Q: What does r²SCAN give for $\mathrm{C_{i}}$ in divanadium nitride (P-31m) (another low site, C takes a site of N and pushes that atom out, C next to 6 V, host N displaced off the lattice sites, 0.02 Å from the nearest ideal N site)?
A: The C LVM energy (lowest of 3 modes, fixed host) is 81 meV, the second-lowest of the three local vibrational mode energies of C (host atoms fixed) is 85 meV and the highest vibrational mode energy ħω of C (host atoms fixed) is 87 meV.

Q: What does r²SCAN give for one carbon atom captured by a single vacancy in rhenium (P6$_3$/mmc) (C next to 5 Re)?
A: The C LVM energy (lowest of 3 modes, fixed host) is 47 meV, the second-lowest of the three local vibrational mode energies of C (host atoms fixed) is 91 meV and the highest vibrational mode energy ħω of C (host atoms fixed) is 94 meV.

Q: What does r²SCAN give for $\mathrm{C_{i}}$ in ditantalum nitride (P-31m) (most stable site, C takes a site of N and pushes that atom out, C next to 6 Ta, host N displaced off the lattice sites)?
A: The C LVM energy (lowest of 3 modes, fixed host) is 82 meV, the second-lowest of the three local vibrational mode energies of C (host atoms fixed) is 83 meV and the highest vibrational mode energy ħω of C (host atoms fixed) is 86 meV.